DFT results

compound & system & method & remark & result \\
\hline
bilayer of GaSe-type Ga2SSe (S-Ga-Ga-Se from the bottom) on GaS midway between AbbA BaaB and AbbA CbbC stacking & stacking sequence read from the bottom up, capital letters denote anions, lattice-matched by strain & HSE06-D3(BJ) on r²SCAN+rVV10 geometries & not checked against measurements; sensitive to the layer spacing, which this method didn't relax & relative stacking energy (reference: AbbA BaaB) 18.17 meV per unit cell \\
bilayer of GaSe-type GaInSe2 (Se-Ga-In-Se from the bottom) in AbbA AccA stacking & atomic planes listed from the bottom, A/B/C for anions and a/b/c for cations & optB86b-vdW & not checked against measurements; sensitive to the choice of valence shells & relative stacking energy (reference: AbbA BaaB) 76.43 meV per unit cell; interlayer spacing d (between the facing atomic planes) 3.798 Å \\
bilayer of GaSe-type Ga2SSe (S-Ga-Ga-Se from the bottom) on GaSe in AbbA CbbC stacking & stacking sequence read from the bottom up, capital letters denote anions, lattice-matched by strain & LDA & not checked against measurements & relative stacking energy (reference: AbbA BaaB) -0.67 meV per unit cell; interlayer spacing d (between the facing atomic planes) 3.005 Å; Δφ (electrostatic potential in vacuum, above minus below) 196.6 mV; wavenumber of the rigid-layer shear mode 15.7 1/cm; out-of-plane rigid-layer mode frequency 24.4 1/cm \\
antiparallel bilayer of GaSe-type GaTe with its upper layer shifted 7/12 of the cell's long diagonal from AbbA AccA stacking & sites lettered from the bottom, anions in capitals, AbbA BaaB is at 1/3 & r²SCAN+rVV10 & not checked against measurements & relative stacking energy (reference: AbbA BaaB) 11.55 meV per unit cell; interlayer spacing d (between the facing atomic planes) 3.622 Å \\